Computed values

## ZrHfSe4 (#119), V_Hf^{×} defect, 30-atom supercell, elemental reference states
r2SCAN results
remark: doubtful: it includes the strain energy of another functional's geometry
E_form: 6.75 eV

## RuCuBaAs2(100) slab (#119), film 4.1 angstroms in thickness
PBE results
electronic density of states near the Fermi level (within about 0.2 eV): 0.698 states/eV per atom

## Sr2Si (Pnma), (010) surface, 10.2 Å film
PBEsol results
surface energy γ: 0.66 J m-2

## NiCoTi2Si8 (#65), Si_Ti^{×} defect, 24-atom host supercell
r2SCAN results
electronic density of states near the Fermi level (within about 0.4 eV): 0.370 states/eV per atom

## SnGeO4(110) slab (#109), film 7.0 angstroms in thickness
HSE06 results
remark: doubtful: the step to a band edge, which was taken from another method's bands, may not hold here
valence band maximum below the vacuum level: 9.11 eV

## 1T-TiSe2 (#164), isolated sheet, layer number N = 1
PBE+D3(BJ) results
E_f: -1.00 eV/atom

## YOI (#129)
LDA results
computed energy band gap: 3.25 eV

## KCsS3 (#36)
PBEsol+D3 results
volume per atom: 27.9 Å3/atom